First-principles data

Compound; Space group; Functional; Shortest distance from I to its first shell of neighbours [Å]; Longest distance from I to its first shell of neighbours [Å]
PtI2Br; C2/c; HSE06; 2.610; 3.407
C2I4O2Pt2; C2/c, No. 15; r2SCAN+D3(BJ); 2.625; 2.654